Computed values

compound; space group; theory; result
Na6MnI2Br6; Fm-3m; r²SCAN+U+rVV10; formation energy -1.58 eV/atom
Sr3Ca2YTe6; C2/m; r²SCAN+rVV10; formation energy -1.90 eV/atom
BaZrMoN4; P21/m; DFT (r2SCAN); "electrons per atom (filled shells, N 2p) 4.1; band centre from the valence band top (filled shells, N 2p) -2.25 eV"
KCoB4O6F3; P21/c; r²SCAN+U; "mean Bader charge (K) 0.92 e; mean Bader charge (Co) 1.48 e; mean Bader charge (B) 2.45 e; mean Bader charge (O) -1.60 e; mean Bader charge (F) -0.87 e"
Rb3Ca2NpS6; C2/m; r²SCAN+rVV10; density 3.87 g/cm³
Chevrel phase NpMo6Se8; R-3; DFT (r2SCAN); sizes of spin moments (with spin-orbit coupling, Np) 3.59 μB
ZnFeP2O7; P-1; r²SCAN+U; "mean Bader basin volume (Zn) 9.1 Å³; mean Bader basin volume (Fe) 10.8 Å³; mean Bader basin volume (P) 2.7 Å³; mean Bader basin volume (O) 13.8 Å³"
BaIrZnGa2; P4/mmm; DFT (r2SCAN); states at Fermi level with spin-orbit coupling 0.61 per eV per atom
C18H12F4MnN2O6; P-1; hybrid DFT (HSE06); calculated least direct gap 2.87 eV
CrPd3; I4/mmm; DFT (r2SCAN); states at the Fermi level 1.02 per eV per atom
ScCoP; Pnma; DFT (r2SCAN); states at the Fermi level 0.30 per eV per atom
K2LiAsS4; Fddd; r²SCAN + spin-orbit coupling; "valence spin splitting 0.00 meV; valence spin splitting coefficient α 0.00 eV Å; conduction spin splitting 0.00 meV; conduction spin splitting coefficient α 0.00 eV Å"
La(OH)2I; P21/m; DFT (r2SCAN); "electron mass (along b) 1.4 m_e; electron mass (at 15° from the normal to the ab plane) 2.5 m_e; electron mass (at 15° from a) 10 m_e"
ordered NbAs0.5P0.5; Imm2; DFT (r2SCAN); "absorption of a small sphere in water (400 to 700 nm) 11 μm²/μm³; absorption of a small sphere in water (700 to 1350 nm) 3.9 μm²/μm³"
C8H7NS; P21; r²SCAN+rVV10; "hole mass (at 23° from the normal to the bc plane) 3.1 m_e; hole mass (along b) 7.5 m_e; hole mass (at 10° from [10−1]) 9.5 m_e"
Zr3PdZn3; Imm2; DFT (r2SCAN); "log moment slope with log volume -0.35; hydrostatic bulk modulus 113 GPa"
CdP6N12H4; Cmce; DFT (r2SCAN); "mean Bader charge (Cd) 1.34 e; mean Bader charge (P) 3.66 e; mean Bader charge (N) -2.10 e; mean Bader charge (H) 0.46 e"
Ba4PbTi3O12; Im-3m; DFT (r2SCAN); distance to the next valence band 0.00 eV
Sr2PdPt4Ge3; P-4m2; DFT (r2SCAN); "shear modulus 16.2 GPa; Young's modulus 46.3 GPa; Poisson ratio 0.43; density 10.8 g/cm³; hydrostatic bulk modulus 107 GPa; universal anisotropy index 2.9"
FrRb2PtO4; Immm; DFT (r2SCAN); electron mass (along b) 6.6 m_e
La3Ir2CuIn3; P-62m; DFT (r2SCAN); "absorption of a small sphere in water (400 to 700 nm) 15 μm²/μm³; absorption of a small sphere in water (700 to 1350 nm) 5.2 μm²/μm³"
Pb2AlUS6; P21/c; DFT (r2SCAN); volume 23.0 Å³/atom
CrRhSe4; C2/m; r²SCAN+rVV10; "plasma frequency 2.81 eV; rms Fermi velocity 3.23 ×10⁵ m/s; resistivity times mean free path 21.9 ×10⁻¹⁶ Ω m²; lowest plasma frequency 1.88 eV; highest plasma frequency 3.55 eV; resistivity times mean free path along best axis 14.0 ×10⁻¹⁶ Ω m²"
ZnCoGeO4; P4122; r²SCAN+U; "largest spin moment within a sphere 2.59 μB; best other order less best altermagnet -2.8 meV per magnetic atom"